DFT results

When CuS (copper(II) sulfide) (space group F-43m) is calculated with r²SCAN, the average interband dielectric loss factor ε″ over the 800–2500 nm band is 7.2. We ran r²SCAN on W2Cu3Ga8 (space group I-43d) and found that its electric field gradient Vzz at W is -2.32 ×10²¹ V/m², its tungsten electric field gradient (EFG) asymmetry parameter is 0.00, its electric field gradient Vzz at Cu is -7.05 ×10²¹ V/m², its copper electric field gradient (EFG) asymmetry parameter is 0.07, its magnitude of the Cu quadrupole coupling constant is 37.5 MHz and its highest ν_NQR(Cu) is 18.8 MHz. We ran r²SCAN on Cu3Ir3S8 (space group R-3m) and found that its nearest-neighbour Cu–S distance is 2.28 Å and its nearest-neighbour Ir–S distance is 2.36 Å. When LiCePu2S4 (space group P2/m) is calculated with r²SCAN, the Ce 5d electron count per atom (filled states) is 2.0, the Ce 4f electron count per atom (filled states) is 1.2, the centroid of the occupied Ce 4f PDOS (EF = 0) is -0.59 eV, the Pu 6d electron count per atom (filled states) is 2.1, the Pu 5f electron count per atom (filled states) is 5.5 and the centroid of the occupied Pu 5f PDOS (EF = 0) is -1.07 eV. We ran r²SCAN on SrMg2Au2Ga2 (space group R-3m) and found that its real part of the dielectric constant at a wavelength of 633 nm is -4.7 and its ε″(633 nm) is 8.2. When La2Mg4RhCu (space group Amm2) is calculated with r²SCAN, the single-crystal elastic constant C11 is 73.0 GPa, the single-crystal elastic constant C12 is 49.8 GPa, the single-crystal elastic constant C13 is 31.2 GPa, the single-crystal elastic constant C22 is 62.8 GPa, the single-crystal elastic constant C23 is 34.5 GPa and the single-crystal elastic constant C33 is 96.3 GPa. When Ba2MgAs2 (space group P21/c) is calculated with r2SCAN+rVV10, the electron effective mass for density of states calculations is 1.4 m₀, the NC (300 K) is 4.2e+19 cm⁻³, the energy separation to the next conduction band is 0.07 eV, the hole effective mass is 1.6 m₀, the mh* (DOS) is 5.4 m₀ and the effective valence band density of states (300 K) is 3.2e+20 cm⁻³. When ScTiNi (space group Pnma) is calculated with r²SCAN, the magnitude of the Ti quadrupole coupling constant is 15.0 MHz, the highest ν_NQR(Ti) is 3.19 MHz, the electric field gradient Vzz at Ni is 5.73 ×10²¹ V/m², the nickel electric field gradient (EFG) asymmetry parameter is 0.15, the magnitude of the Ni quadrupole coupling constant is 22.5 MHz and the highest ν_NQR(Ni) is 11.3 MHz. When Ba3Ge2Bi3 (space group C2/m) is calculated with r2SCAN+rVV10, the Ba 5d contribution to N(EF) in states per eV per Ba atom is 0.23, the Ge 4s contribution to N(EF) in states per eV per Ge atom is 0.052, the Ge 4p contribution to N(EF) in states per eV per Ge atom is 0.41, the Bi 6s contribution to N(EF) in states per eV per Bi atom is 0.041 and the Bi 6p contribution to N(EF) in states per eV per Bi atom is 0.45. We ran r²SCAN on B1 cesium fluoride and found that its energy separation between the two highest valence bands is 0.01 eV. We ran r2SCAN+rVV10 shifted to the HSE06 gap on CsCeTe4 (space group P4/nbm) and found that its refractive index extrapolated to infinite wavelength is 2.77, its optical dielectric constant is 7.68, its refractive index n (λ = 589 nm) is 3.06, its birefringence in the long-wavelength limit is 0.677, its 589 nm birefringence is 0.804 and its photon energy hν at the 1 per micron onset of direct absorption is 1.76 eV. We ran r²SCAN on Sc5SeS5 (space group C2/m) and found that its average Bader volume per Sc atom is 10.6 Å³, its average Bader volume per Se atom is 27.0 Å³ and its average Bader volume per S atom is 27.2 Å³.